DFT results

## magnesium mercury cadmium selenide Mg<sub>2</sub>HgCdSe<sub>4</sub> in I-42m
DFT-r2SCAN results
lattice thermal conductivity in its best direction at 300 K by the Boltzmann equation in r2SCAN: 2.53 W/(m K)